First-principles data

interstitial H in amorphous In-W-Zn-O with an In:W:Zn atomic ratio of 3:1:2, S3 (155-atom structural model)
functional: DD-PBE0 + transition-state theory with r2SCAN prefactors
remark: a learned potential made the glass; the activation energy is too high, to judge by measurements on In-Ga-Zn oxides
activation energy of the defect's diffusivity (charge +1, 100 to 400 °C): 1.27 eV
log10 of the diffusivity's Arrhenius prefactor in cm²/s (charge +1, 100 to 400 °C): -1.2